First-principles data

| compound | symmetry | method | result |
|---|---|---|---|
| Co2 Ge1 Sc2 | Immm | r²SCAN | occupation n_3d per Sc atom 1.9; occupied Sc 3d band centre relative to EF -1.90 eV; occupation n_3d per Co atom 7.9; occupied Co 3d band centre relative to EF -1.98 eV; occupation n_4s per Ge atom 1.4; occupied Ge 4s band centre relative to EF -9.28 eV |
| Cr3Ni2Rh6 | P-1 | r²SCAN | occupation n_3d per Cr atom 4.9; occupied Cr 3d band centre relative to EF -2.21 eV; occupation n_3d per Ni atom 8.8; occupied Ni 3d band centre relative to EF -1.99 eV; occupation n_4d per Rh atom 8.2; occupied Rh 4d band centre relative to EF -3.07 eV |
| KMo2SbO8 | P-1 | r²SCAN | occupation n_3p per K atom 6.0; DOS-weighted average of E − E_VBM over occupied K 3p states -11.55 eV; occupation n_4d per Mo atom 3.4; DOS-weighted average of E − E_VBM over occupied Mo 4d states -4.47 eV; occupation n_5s per Sb atom 1.6; DOS-weighted average of E − E_VBM over occupied Sb 5s states -5.76 eV |
| Ag4 Ge3 Sn1 Sr2 | P-4m2 | r²SCAN | occupation n_4s per Ge atom 1.7; occupied Ge 4s band centre relative to EF -8.32 eV; occupation n_4p per Ge atom 3.4; occupied Ge 4p band centre relative to EF -2.43 eV |